diamond cubic Si in Fd-3m, no. 227, In_Si, charge 0, spin 1/2, about Cs symmetry, nucleus: Si with 4 Si at 2.33 to 2.36 Å, 2.33 Å from the atom with the most spin
functional: r2SCAN on HSE06 geometries
remark: the cell is far too small for this state
N↑ − N↓ in the atom's Voronoi cell: 0.013 electrons

4H-SiC in P63mc, no. 186, Ta_i, 4H polytype, charge 0, spin 1/2, about C3v symmetry, nucleus: Ta with 6 C at 2.19 to 2.36 Å and 6 Si at 2.25 to 2.48 Å, part of the defect and with the most spin
functional: PBEsol on HSE06 geometries
N↑ − N↓ in the atom's Voronoi cell: 0.327 electrons